Simulation summary

| crystal | symmetry | case | theory | remark | result | experimental value |
|---|---|---|---|---|---|---|
| LaMn₂Ni₃ | P6/mmm | - | revPBE | - | electronic density of states near the Fermi level (within about 0.2 eV) 0.763 states/eV per atom; spin polarization near the Fermi level -17.65 %; largest on-site spin moment 3.069 Bohr magnetons | - |
| manganese(IV) oxide | I4₁/amd | - | DFT-LDA | not the ground state | magnetization M 1.0 μB/atom | - |
| ScBi₂AlO₆ | R3 | (0001)-plane biaxial strain: +2% | DFT (PBE) | - | lattice parameter a 5.717 Å; density 7.375 g/cm^3; average nearest-neighbor distance 2.046 Å; minimum first-shell distance around O 1.934 Å; first-shell O bond distance (max.) 2.060 Å | - |
| Li3Ag | Fm-3m | +1.6% biaxial strain in the (001) plane | BLYP | - | volume 17 Å^3/atom | - |
| Hf₂AgIn | P4mm | - | PET-OMat-S (machine-learned potential) | - | Voigt–Reuss–Hill shear modulus 35.22 GPa; VRH Young's modulus 93.02 GPa; elastic tensor component C11 140.7 GPa; elastic tensor component C12 39.70 GPa; elastic tensor component C13 78.02 GPa; elastic tensor component C33 105.5 GPa | - |
| ordered W₀.₇₅Mo₀.₂₅Se₁.₅Te₀.₅ | Pmm2 | applied [010]–[001] shear of +3.6% | GW (G0W0 from PBE) | - | calculated band-gap energy 1.1 eV | - |
| Mn₂FeO₃ | P2/m | - | DFT (PBE) | - | electronic density of states near the Fermi level (within about 0.4 eV) 0.674 states/eV per atom; spin polarization near the Fermi level -22.89 %; largest on-site spin moment 4.392 Bohr magnetons | - |
| Al2S3 | Cc | -3% biaxial strain in the (001) plane | PBE0@PBE | - | calculated minimum vertical band gap 4.653 eV | unstrained Al2S3 (P61): band gap = 4.1 eV |